Calculated properties

Task: estimate the LDA result for a (110)-oriented orthorhombic Ag2ZnF5 surface (space group Cmcm, No. 63) (8.0-Å-thick slab).
Answer: electron affinity χ 6.87 eV

Q: What does PBEsol+D3(BJ) give for a (010)-oriented monoclinic CdZn2S3 surface (space group Cc, No. 9) (17.6-Å-thick slab)?
A: The electron affinity χ is 4.20 eV.

Q: What does TASK give for substitutional Te on the S site (Te_S) (site 2 of 2) in a sheet of HfS2Br2 (1 out of 12)?
A: The electron affinity χ is 3.82 eV.

Q: What does r2SCAN give for a (10-10)-oriented trigonal GaAl2P3 surface (space group P31m, No. 157) (17.3-Å-thick slab)?
A: The electron affinity χ is 3.77 eV.

Task: estimate the r2SCAN result for a (100)-oriented orthorhombic In2Ga3As2Sb3 surface (space group Imm2, No. 44) (4.3-Å-thick slab).
Answer: electron affinity χ 4.06 eV

Task: estimate the mTASK result for a sheet of TeP2O6F2 (space group P-3) (2 layers).
Answer: electron affinity χ 1.88 eV

Q: What does r2SCAN give for a (001)-oriented tetragonal ScAgTe2 surface (space group P-421m, No. 113) (9.1-Å-thick slab)?
A: The electron affinity χ is 4.10 eV.

Task: estimate the vdW-DF3-opt2 result for the (311) surface of CaF2 (space group Fm-3m) (11.4 Å film).
Answer: electron affinity χ 2.04 eV